Simulation summary

hexagonal scandium palladium germanide ScPd₆Ge₂ in P6̄2m
functional: DFT-r2SCAN
volume: 15 Å³ per atom